Calculated properties

[MACE-MPA-0 (machine-learned potential)] zinc indium selenide, freestanding sheet: average two-dimensional elastic modulus E_2D = 65.09 N/m
[GFN1-xTB (tight binding)] zirconium diselenide, freestanding sheet: average two-dimensional elastic modulus E_2D = 44.80 N/m
[DFT (PBEsol)] indium monosulfide, freestanding sheet: average two-dimensional elastic modulus E_2D = 57.79 N/m
[MACE-MPA-0 (machine-learned potential)] UNI, freestanding sheet: average two-dimensional elastic modulus E_2D = 96.15 N/m